Computed values

Calculations on indium monobismuthide (P4/nmm, #129) with DFT (PBE) yield a lowest zone-center optical phonon frequency (negative if imaginary) of 41.68 1/cm.

With PET-OMat-S (machine-learned potential), we obtain for Fe3CoB4 (Pm, #6) a lowest zone-center optical phonon frequency (negative if imaginary) of 195.7 1/cm.

Calculations on TiVCN (P4/mmm) with PET-MAD-S 1.6 (machine-learned potential) yield a lowest zone-center optical phonon frequency (negative if imaginary) of 160.6 1/cm.

Calculations on PdCuAl2 (P-3m1, #164) with EAM (force field) yield a lowest zone-center optical phonon frequency (negative if imaginary) of 112.3 1/cm.

With PBE+D3(BJ), we obtain for SnS2 (I-42d) a lowest zone-center optical phonon frequency (negative if imaginary) of 67.61 1/cm.

With DFT (LDA), we obtain for RhAgCd2 (Fm-3m, #225) a lowest zone-center optical phonon frequency (negative if imaginary) of 130.8 1/cm.

Calculations on In2AsP (P-4m2, #115) with DFT (PBE) yield a lowest zone-center optical phonon frequency (negative if imaginary) of 57.59 1/cm.

With GFN1-xTB (tight binding), we obtain for SnSi3C4 (Amm2, #38) (-1.6% uniaxial strain along [100]) a lowest zone-center optical phonon frequency (negative if imaginary) of 140.8 1/cm.